crystal  system  method  remark  core-level C 1s binding energy (from the vacuum level of the adsorbate-free surface, calibrated to one measured line) [eV]
α-cristobalite SiO2(101) slab with single (Q3) silanols at a coverage of 4.9 nm⁻²  C atom (in C10H23MoN3; bonded to N and 3 C; one of 2 alike) of the adsorbed product of the step O-Mo(NtBu)2(NMe2)* + O → O-Mo(NtBu)2(NMeCH2)* + OH (earlier: Mo(NtBu)2(NMe2)2 binds at O-H and loses NMe2 as HNMe2), θ = 0.61 nm⁻²  r2SCAN ΔSCF on r2SCAN+rVV10 geometries  its lab check passed, but had no case like this; the product may have lower forms  291.17